Computed values

| Formula | Space group | System | Theory | Remark | Energy of substitution [eV] |
|---|---|---|---|---|---|
| GeSc2Se4 | I41/amd | aluminum dopant on a germanium site (AlGe), site fraction 1/4 | hybrid DFT (HSE06) | doubtful: it includes the strain energy of another functional's geometry | -1.08 |
| Al10Nb3Ti3 | Cmmm | tantalum dopant on a niobium site (TaNb) (next to 12 Al), site fraction 1/6 | SOGGA | doubtful: it includes the strain energy of another functional's geometry | 0.44 |
| thortveitite-type O7Si2Y2 | - | niobium dopant on a silicon site (NbSi), site fraction 1/6 | TM | doubtful: it includes the strain energy of another functional's geometry | 2.73 |
| A15 CoV3 | - | aluminum dopant on a vanadium site (Al(V)), site fraction 1/24 | BEEF-vdW | - | -0.22 |
| stannite Cu2GeSe4Zn | - | chromium dopant on a copper site (CrCu), site fraction 1/8 | DFT (r2SCAN) | - | 0.28 |
| Cu2In2Pd2TiZr | P-4m2 | lead dopant on an indium site (PbIn) (14-fold site), site fraction 1/8 | r²SCAN+rVV10 | - | 0.70 |
| I4LiSc | C2/m | sulfur dopant on an iodine site (SI) (next to 1 Li and 2 Sc), site fraction 1/24 | HSE06+D3(BJ) | doubtful: it includes the strain energy of another functional's geometry | 1.78 |
| Br2Cl4Rb2Ti | I4/mmm | sulfur dopant on a chlorine site (SCl), site fraction 1/16 | hybrid DFT (HSE06) | - | 2.57 |
| BeTe4Zn3 | P-4m2 | selenium dopant on a tellurium site (SeTe) (next to 2 Be and 2 Zn), site fraction 1/16 | mBEEF | doubtful: it includes the strain energy of another functional's geometry | -0.33 |
| α-CNb2 | Pnma | silicon dopant on a carbon site (SiC), site fraction 1/8 | hybrid DFT (HSE06) | - | 3.26 |
| C3Mg2 | Pnnm | gallium dopant on a magnesium site (GaMg), site fraction 1/12 | DFT (r2SCAN) | - | 2.65 |
| Pb3TeZr5 | P63/mcm | titanium dopant on a zirconium site (TiZr) (8-fold site), site fraction 1/20 | hybrid DFT (HSE06) | - | 0.76 |
| V2W3C2N3 | P3m1 | Sb substituting for W (site 3 of 3), 1 in 12 | r²SCAN+SOC | doubtful: it includes the strain energy of another functional's geometry | 6.16 |
| Co3MoRu3W | P-6m2 | iron dopant on a ruthenium site (FeRu), site fraction 1/9 | DFT (PBEsol) | - | 0.01 |
| CaCo2P2 | P3221 | rhodium dopant on a cobalt site (RhCo) (site 2 of 2), site fraction 1/12 | GAM | doubtful: it includes the strain energy of another functional's geometry | -0.73 |
| Al4CoCu | P3m1 | silicon dopant on an aluminum site (SiAl) (next to 9 Al and 3 Cu), site fraction 1/16 | hybrid DFT (HSE06) | doubtful | 0.47 |
| ZrVI6 | P-31m | Se substituting for I, 1 in 18 | PET-OMat-S+D3(BJ) (machine-learned potential) | not the ground state | 0.74 |
| PtZn3 | Pm-3m | Co substituting for Pt, 1 in 8 | r²SCAN+rVV10 | - | 1.74 |
| Sc4Ir2Au | R-3m | Cd substituting for Au, 1 in 4 | hybrid DFT (HSE06) | - | 1.24 |
| Ge3Si | C2 | arsenic dopant on a silicon site (AsSi) (next to 3 Ge and 1 Si), site fraction 1/6 | DFT (r2SCAN) | - | 0.36 |
| Ga3Zr5 | P63/mcm | titanium dopant on a zirconium site (TiZr) (8-fold site), site fraction 1/20 | DFT (PBEsol) | - | 0.04 |
| RuSn2 | I4/mcm | palladium dopant on a ruthenium site (PdRu), site fraction 1/8 | PET-OMat-S (machine-learned potential) | - | -0.83 |
| NbSe2 | P63/mmc | platinum dopant on a niobium site (PtNb) (site 2 of 2), site fraction 1/16 | rVV10 | - | 2.01 |
| Ge2InKO6 | C2/c | sulfur dopant on an oxygen site (SO) (site 2 of 3), site fraction 1/24 | DFT (r2SCAN) | - | 3.15 |
| CsCl-type CoSi | Pm-3m | Pd substituting for Co, 1 in 16 | r²SCAN+rVV10 | - | 1.45 |
| Ni2B | I4/mcm | Te substituting for B, 1 in 8 | hybrid DFT (HSE06) | - | 2.76 |
| orthorhombic P2W | - | rhodium dopant on a tungsten site (RhW), site fraction 1/12 | hybrid DFT (HSE06) | - | 0.41 |
| As4Hf2Pd4Ti | Pm | silicon dopant on an arsenic site (SiAs) (next to 2 Hf, 4 Pd and 1 Ti), site fraction 1/16 | PET-OMAD-S+D3(BJ) (machine-learned potential) | - | 0.25 |
| Al3InN6Sc2 | Pmm2 | zinc dopant on an aluminum site (ZnAl) (site 3 of 3), site fraction 1/12 | r²SCAN+rVV10 | doubtful: it includes the strain energy of another functional's geometry | 4.13 |
| hP12-B2W | - | tantalum dopant on a tungsten site (TaW), site fraction 1/16 | PET-OMat-S (machine-learned potential) | - | -0.88 |
| Be4SeTe3 | P-4m2 | phosphorus dopant on a tellurium site (PTe) (site 1 of 2), site fraction 1/24 | MS1 | doubtful: it includes the strain energy of another functional's geometry | 1.03 |
| Ni2Si3V | P-4m2 | molybdenum dopant on a vanadium site (Mo(V)), site fraction 1/4 | r²SCAN+SOC | doubtful: it includes the strain energy of another functional's geometry | 1.02 |